At the r²SCAN+rVV10 level, CrGeSe₃ in R3̄, #148 shows a κ-weighted median phonon MFP (r2SCAN, BTE, 300 K) of 132.3 nm and a fractional four-phonon contribution to the inverse lifetime of heat-carrying phonons at room temperature from Boltzmann transport theory at the r2SCAN level of 4.0 %. At the Meep, on r²SCAN+rVV10 level, Ni₂CoMg₄C₅ in P1̄, #2 (gap: own, wavelength: 193, period: 100, width: 30, height: 150) shows a WGP ER (λ = 193 nm) of 23.5 dB and a pass-axis transmittance of the wire grid at 193 nm of 28 %. According to r²SCAN, CuRhZr₂ in P2₁/m, #11 has a calculated energy gap of 0.0 eV. According to r²SCAN, Ca₂Ge₇O₁₆ in P4̄b2, #117 has an E_f of -2.1 eV atom⁻¹. According to r²SCAN, IrWO6 in P21/c has a net spin moment of 0.0 μ_B/atom. According to r²SCAN, Ir₂LaO₆ in P3̄1m, #162 has a mean atomic volume of 14 Å³/atom. At the r²SCAN+rVV10 level, GdBaCl₅ in C2/c, #15 (remark: the magnetic order is undecided) shows a net spin moment of 1.0 μ_B/atom. At the AMSET, without screening, in r²SCAN+U with spin-orbit coupling level, Mo₃La₂O₁₂ in C2/c, #15 (temperature: 900, carriers: electrons, doping: 19) shows an AMSET-calculated electron mobility μ_e at 900 K of 0.0 cm²/Vs, an AMSET-predicted Seebeck coefficient α at 900 K for 10¹⁹ cm⁻³ electron doping of -607 μV/K and a maximum n-type power factor at 900 K (AMSET) of 0.5 μW/(cm K²). According to r²SCAN+rVV10, Al₂GaN₃ in Cm, #8 has a K_0 of 209 GPa. At the r²SCAN level, Ga₂Mg₃S₆ in R3, #146 shows a lattice contribution to the thermal conductivity at room temperature, maximized over direction (Boltzmann equation, r2SCAN functional) of 6.22 W/mK. At the r²SCAN level, ordered Zr₀.₇₅Ti₀.₂₅N in R3̄m, #166 shows a lowest principal value of ρ_e-ph at room temperature from the r2SCAN functional of 20.57 uOhm cm. According to r²SCAN+rVV10, kesterite SnZnCuAgSe₄ has a κ_lat along the a axis at room temperature from the phonon Boltzmann equation in r2SCAN of 1.90 W/mK, a b-axis lattice thermal conductivity at room temperature from the Boltzmann transport equation with r2SCAN of 1.90 W/mK, a lattice contribution to the c-axis thermal conductivity at room temperature from Boltzmann transport theory at the r2SCAN level of 1.84 W/mK, a κ-weighted median phonon MFP (r2SCAN, BTE, 300 K) of 63.8 nm, an isotope-pure κ_ph at room temperature, averaged over directions (BTE, r2SCAN) of 1.89 W/mK and a relative weight of four-phonon processes in the scattering of heat-conducting phonons at room temperature from r2SCAN with van der Waals interactions of 28.6 %. According to r²SCAN, Ni₆MnGe in Fm3̄m, #225 has an E_f of -0.2 eV atom⁻¹. According to an independent-particle absorption spectrum (r²SCAN, shifted to HSE06's gap), AlGeO₃ in P3̄1m, #162 (gap: HSE06, wavelength: 193, thickness: 500) has a calculated optical absorption edge minus bandgap of 0.03 eV, a RI at 193 nm of 2.19 and a birefringence value (Δn) at λ = 193 nm of 0.122. At the r²SCAN+rVV10 level, Sb₂TeBr in R3̄m, #166 shows a K_0 of 24 GPa. According to r²SCAN+rVV10, Sc₃SbTe₂ in P3̄m1, #164 has a mean atomic volume of 25 Å³/atom. At the r²SCAN level, NiZnSi₂O₆ in C2/c, #15 shows a volumetric mass density of 4.28 g/cm^3, a formation energy with respect to competing phases of 17 meV atom⁻¹ and an E_coh of 5.62 eV atom⁻¹. At the r²SCANh level, Lu₂O₃ in Ia3̄, #206 shows an E_f of -3.9 eV atom⁻¹. In the lab, it shows a formation enthalpy of -1878.2 kJ/mol (298.15 K). At the r²SCAN level, La₄Pb₂I₃ in P3̄m1, #164 shows a λ⟨ω²⟩ of 28.6 meV² and a logarithmic average phonon frequency ω_log in r2SCAN of 8.9 meV. According to r²SCAN+rVV10, MgCu₂SiTe₄ in I4̄2m, #121 has a mean atomic volume of 27 Å³/atom. At the r²SCAN level, TaMn₂Se₆ in C2/m, #12 shows a K_0 of 43 GPa. At the ensemble Monte Carlo (on r²SCAN's valleys corrected by HSE06) level, Li2HgSiO4 in I-42m shows a percentage fall in electron velocity from its maximum on doubling the field at 600 K of 29 %, a peak electron drift velocity at 600 K of 1.662 10⁷ cm/s, a field required for 90% of maximum electron velocity at 600 K of 560 kV/cm, an electron mobility parallel to the electric field at 600 K (Monte Carlo) of 32 cm²/Vs, an electric field at peak electron drift velocity at 600 K of 750 kV/cm and an average carrier energy for electrons at 600 K under a 100 kV/cm applied field of 0.086 eV. According to r²SCAN, Hf3Al3C in Fd-3m has a net spin moment of 0.0 μ_B/atom. According to r²SCAN, Bi₃SrO₇ in Pnma, #62 has a mean atomic volume of 16 Å³/atom.